Calculated properties

Calculations on tantalum monoarsenide (#62) with MS-PBEl yield an atomic volume of 17.4 Å3/atom.

Calculations on AlCoGe (#62) with PET-OMat-S (machine-learned potential) yield a Debye temperature (elastic) of 445.0 K.

With r²SCAN+SOC, we obtain for CdPt2Ca2 (#71) (remark: doubtful: it includes the strain energy of another functional's geometry) a formation energy of -0.86 eV/atom.

With HSE12s, we obtain for CaIrPtSiGe (Pmm2) (1 + 1 superlattice) an atomic volume of 17.5 Å3/atom.

Calculations on tantalum(IV) sulfide (#166) with HSE06+D3(BJ) yield a calculated bandgap energy of 0.00 eV.

Calculations on MgCu2SnSe4 (P-42m) with MACE-MPA-0 (machine-learned potential) yield an elastic constant C44 of 24.36 GPa, a frequency of the highest optical mode at Γ in the computed cell of 277.9 cm-1, a polycrystalline Poisson's ratio ν (Hill average) of 0.341, a speed of sound (longitudinal, polycrystalline) of 3.915 km s⁻¹, an isotropic aggregate VS of 1.925 km s⁻¹ and a Debye temperature (elastic) of 221.1 K.

With PET-OMat-S (machine-learned potential), we obtain for InNi2Cu2Y (#115) (2/2 SL) an incompressibility of 112 GPa.

Calculations on Ga2Co2Mn2TiZr (#115) (1/1 SL) with mBEEF (remark: doubtful) yield a net magnetization of 1.01 μB/atom.